According to r²SCAN, Ba3CaAg4Se2Te2F4 (space group I4mm) (+1.6% biaxial strain in the (001) plane) has an E<sub>strain</sub> of 1.895 meV atom⁻¹ and a mean in-plane stress σ<sub>∥</sub> (positive = tensile) of 0.862 GPa.

At the CHGNet 0.3.0 (machine-learned potential) level, GeMg<sub>2</sub> (space group No. 62) ((001)-plane biaxial strain: +1.6%) shows an E<sub>strain</sub> of 1.806 meV atom⁻¹ and a mean in-plane stress σ<sub>∥</sub> (positive = tensile) of 0.848 GPa.

According to rev-vdW-DF2, Be2F3I (space group Cm) (+1.5% uniaxial strain along [010]) has an E<sub>strain</sub> of 1.195 meV atom⁻¹ and a uniaxial stress (+ tensile, − compressive) of 1.524 GPa.

At the PBEsol level, CdMgO<sub>6</sub>Zn<sub>4</sub> (space group No. 143) ((0001)-plane biaxial strain: -3%) shows an E<sub>strain</sub> of 14.02 meV atom⁻¹ and a mean in-plane stress σ<sub>∥</sub> (positive = tensile) of -5.953 GPa.

At the HSE06 level, Hf<sub>4</sub>N<sub>4</sub>Zr (space group No. 87) ((001)-plane biaxial strain: -1.5%) shows an E<sub>strain</sub> of 7.635 meV atom⁻¹ and a mean in-plane stress σ<sub>∥</sub> (positive = tensile) of -5.316 GPa.

According to GFN1-xTB (tight binding), PbPt<sub>7</sub> (space group No. 225) ((110)-plane biaxial strain: -1%) has an E<sub>strain</sub> of -0.025 meV atom⁻¹ and a mean in-plane stress σ<sub>∥</sub> (positive = tensile) of -0.424 GPa.

According to PET-MAD-S 1.6 (machine-learned potential), Au<sub>5</sub>Sn (space group No. 155) ((11-20)-plane biaxial strain: -4.5%) has an E<sub>strain</sub> of 17.82 meV atom⁻¹ and a mean in-plane stress σ<sub>∥</sub> (positive = tensile) of -3.108 GPa.

According to r²SCAN, AlAu<sub>8</sub>Zn<sub>2</sub> (space group No. 12) (-3% equibiaxial strain in (100), other strain components zero) (remark: doubtful) has an E<sub>strain</sub> of 30.34 meV atom⁻¹.

At the PET-OMAD-S (machine-learned potential) level, BeNa<sub>2</sub>P<sub>2</sub>Pb (space group No. 156) ((0001)-plane biaxial strain: -2%) shows an E<sub>strain</sub> of 6.900 meV atom⁻¹ and a mean in-plane stress σ<sub>∥</sub> (positive = tensile) of -2.700 GPa.

At the PET-OMat-S (machine-learned potential) level, AuGeInS<sub>2</sub>Se<sub>2</sub> (space group No. 5) (under uniaxial strain of +0.8% in the [100] direction) shows an E<sub>strain</sub> of 0.384 meV atom⁻¹ and a uniaxial stress (+ tensile, − compressive) of 0.564 GPa.

At the PBEsol level, rhombohedral AlBiO<sub>3</sub> (space group No. 161) ((10-10)-plane biaxial strain: +2%) shows an E<sub>strain</sub> of 6.118 meV atom⁻¹ and a mean in-plane stress σ<sub>∥</sub> (positive = tensile) of 4.603 GPa.

According to PET-OMAD-S (machine-learned potential), Ir7Pt (space group Fmm2) (+3% uniaxial strain along [001], other dimensions held) has an E<sub>strain</sub> of 20.89 meV atom⁻¹ and a uniaxial stress (+ tensile, − compressive) of 14.78 GPa.

According to vdW-DF-cx, COTe (space group No. 160) (under uniaxial strain of +2% in the [11-20] direction) has an E<sub>strain</sub> of 0.046 meV atom⁻¹ and a uniaxial stress (+ tensile, − compressive) of 0.136 GPa.

According to PBEsol, PbSe<sub>5</sub>Sn<sub>4</sub> (space group No. 12) ((001)-plane biaxial strain: +1.2%) has an E<sub>strain</sub> of 2.409 meV atom⁻¹ and a mean in-plane stress σ<sub>∥</sub> (positive = tensile) of 1.212 GPa.

At the rev-vdW-DF2 level, O<sub>11</sub>Sc<sub>2</sub>Si<sub>4</sub> (space group No. 2) (uniaxially strained by +1.6% along [100], zero transverse strain) shows an E<sub>strain</sub> of 1.923 meV atom⁻¹ and a uniaxial stress (+ tensile, − compressive) of 3.010 GPa.

At the TM level, MgHg3S4 (space group R3m) (+2% uniaxial strain along [1-100], other dimensions held) shows an E<sub>strain</sub> of 2.365 meV atom⁻¹ and a uniaxial stress (+ tensile, − compressive) of 1.547 GPa.

According to r²SCAN, Ca3WO6 (space group P21/c) (+1.5% biaxial strain in the (100) plane) has an E<sub>strain</sub> of 4.073 meV atom⁻¹ and a mean in-plane stress σ<sub>∥</sub> (positive = tensile) of 3.566 GPa.

At the PET-OMat-S (machine-learned potential) level, Ga<sub>3</sub>Ni<sub>2</sub>Y<sub>2</sub> (space group No. 12) ([010], [001] shear strain component = +1.5%) shows an E<sub>strain</sub> of 0.889 meV atom⁻¹ and a shear stress τ of 1.051 GPa.

At the r²SCAN level, LuScSi (space group No. 139) ((001)-plane biaxial strain: -3%) (remark: doubtful) shows an E<sub>strain</sub> of 22.97 meV atom⁻¹.

According to PBEsol, S<sub>3</sub>W (space group No. 221) (uniaxially strained by +1% along [111], zero transverse strain) has an E<sub>strain</sub> of 0.905 meV atom⁻¹ and a uniaxial stress (+ tensile, − compressive) of 1.338 GPa.

At the PBEsol level, Ge<sub>5</sub>Pb<sub>3</sub>Se<sub>2</sub>Te<sub>6</sub> (space group No. 8) (under uniaxial strain of -1% in the [100] direction) shows an E<sub>strain</sub> of 0.361 meV atom⁻¹ and a uniaxial stress (+ tensile, − compressive) of -0.423 GPa.

According to r²SCAN, BaHfO<sub>8</sub>Sb<sub>2</sub> (space group No. 12) ((001)-plane biaxial strain: +0.75%) has an E<sub>strain</sub> of 0.423 meV atom⁻¹ and a mean in-plane stress σ<sub>∥</sub> (positive = tensile) of 0.766 GPa.

At the PET-MAD-S 1.6 (machine-learned potential) level, CN<sub>3</sub>Nb<sub>3</sub>Ti (space group No. 156) (under uniaxial strain of -2.4% in the [11-20] direction) shows an E<sub>strain</sub> of 4.932 meV atom⁻¹ and a uniaxial stress (+ tensile, − compressive) of -6.083 GPa.

At the SevenNet-l3i5 (machine-learned potential) level, O<sub>4</sub>Pt<sub>3</sub> (space group No. 223) (under uniaxial strain of -1% in the [001] direction) shows an E<sub>strain</sub> of 0.752 meV atom⁻¹ and a uniaxial stress (+ tensile, − compressive) of -1.853 GPa.

At the OFR2 level, antiperovskite Ca<sub>3</sub>OSn ((110)-plane biaxial strain: +1.5%) shows an E<sub>strain</sub> of 3.415 meV atom⁻¹ and a mean in-plane stress σ<sub>∥</sub> (positive = tensile) of 2.131 GPa.

At the MACE-MPA-0 (machine-learned potential) level, NiPW (space group No. 189) (uniaxially strained by -3.6% along [0001], zero transverse strain) shows an E<sub>strain</sub> of 17.90 meV atom⁻¹ and a uniaxial stress (+ tensile, − compressive) of -14.41 GPa.

According to r²SCAN, Co<sub>3</sub>N (space group No. 182) ((11-20)-plane biaxial strain: -1.5%) (remark: doubtful) has an E<sub>strain</sub> of 5.071 meV atom⁻¹ and a mean in-plane stress σ<sub>∥</sub> (positive = tensile) of -5.739 GPa.

According to PET-OMat-S (machine-learned potential), CrB-type BMn (+1.6% equibiaxial strain in (010), other strain components zero) has an E<sub>strain</sub> of 7.835 meV atom⁻¹ and a mean in-plane stress σ<sub>∥</sub> (positive = tensile) of 8.724 GPa.

At the PET-MAD-S 1.6 (machine-learned potential) level, Cd<sub>3</sub>Se<sub>4</sub>Sn (space group No. 139) (-3% equibiaxial strain in (001), other strain components zero) shows an E<sub>strain</sub> of 21.24 meV atom⁻¹ and a mean in-plane stress σ<sub>∥</sub> (positive = tensile) of -5.159 GPa.

According to rev-vdW-DF2, ordered GaTe<sub>0.5</sub>Se<sub>0.5</sub> (space group No. 186) ((0001)-plane biaxial strain: +1.6%) has an E<sub>strain</sub> of 3.506 meV atom⁻¹ and a mean in-plane stress σ<sub>∥</sub> (positive = tensile) of 1.330 GPa.

According to PBEsol, ordered MgSn<sub>0.5</sub>Si<sub>0.5</sub>N<sub>2</sub> (space group No. 82) (under uniaxial strain of -2% in the [001] direction) has an E<sub>strain</sub> of 1.137 meV atom⁻¹ and a uniaxial stress (+ tensile, − compressive) of -1.491 GPa.

According to PET-MAD-S 1.6+D3(BJ) (machine-learned potential), S<sub>6</sub>SnZr<sub>2</sub> (space group No. 164) ((0001)-plane biaxial strain: -2.4%) has an E<sub>strain</sub> of 13.51 meV atom⁻¹ and a mean in-plane stress σ<sub>∥</sub> (positive = tensile) of -4.054 GPa.